PBEsol predicts that the (11-20) surface of MgHg2ZnTe4 (R3m) (9.0 Å film) has a surface formation energy of 0.22 J/m².
r²SCAN gives U2O2Te (I4/mmm, tetragonal) a net magnetization of 1.20 μB/atom.
r²SCAN predicts that substitutional silver on the nickel site (Ag_Ni) in infinite-layer NiLaO2 (on 1 of 8 sublattice sites) has a density of electronic states g(E) within roughly 0.4 eV on either side of the Fermi level of 0.143 states/eV per atom, a spin polarisation in the vicinity of the Fermi level of 44.27 %, a total magnetization of the cell of 6.542 Bohr magnetons and a highest spin magnetic moment among all atomic sites of 1.150 Bohr magnetons.
MACE-MPA-0 (machine-learned potential) gives Zn3Cu2AuHf3 (P-62m, hexagonal) (remark: doubtful: it relaxed to a cell whose proportions differ from the given one's by over 8%; without LO-TO splitting) a highest-frequency Γ mode without LO–TO splitting of 198 cm⁻¹.
r²SCAN predicts that Pd2PtTe6 (R-3, rhombohedral) has a volume per atom of 25.3 Å^3/atom.
HISS gives substitutional iron on the chromium site (Fe_Cr) (site 2 of 2) in Cr4MgS8 (R-3m, rhombohedral) (on 1 of 8 sublattice sites) a density of electronic states g(E) within roughly 0.4 eV on either side of the Fermi level of 0.077 states/eV per atom, a spin polarisation in the vicinity of the Fermi level of 83.70 %, a total magnetization of the cell of 20 Bohr magnetons and a highest spin magnetic moment among all atomic sites of 2.997 Bohr magnetons.
SevenNet-l3i5 (machine-learned potential) predicts that substitutional cadmium on the zinc site (Cd_Zn) in InZnZr4C2 (P-6m2, hexagonal) (on 1 of 4 sublattice sites) has a substitution energy E_sub of 0.20 eV.
r²SCAN gives a neutral lanthanum vacancy defect (Vac_La) in LaBaNO (Pmc21, orthorhombic) (supercell size: 32 atoms) an average outward displacement of the defect's nearest neighbors of 0.569 Å and a largest displacement magnitude among host-lattice atoms of 0.667 Å.
HSE06 predicts that Zn8MoTa3 (P3m1, trigonal) has a density of electronic states g(E) within roughly 0.4 eV on either side of the Fermi level of 0.272 states/eV per atom.
GW (G0W0 from r²SCAN) predicts that substitutional tungsten on the silicon site (W_Si) in zircon-type ZrSiO4 (on 1 of 6 sublattice sites) has a calculated largest energy gap near the Fermi level of 3.253 eV and a calculated occupied-unoccupied gap of 2.467 eV. When undoped ZrSiO4 (body-centred tetragonal, I41/amd) is measured, the band gap is 6.5 eV (approximate experimental value).
HSE06 gives a film with its surfaces parallel to the (10-10) planes of CsBr (caesium bromide) (ca. 13 Å thick, outermost cesium exchanged for thallium) an ionization potential (IP) of 6.22 eV.
HSE06 predicts that Zn3Mo2O9 (P21/m) has a calculated largest energy gap near the Fermi level of 4.496 eV and a calculated occupied-unoccupied gap of 4.496 eV.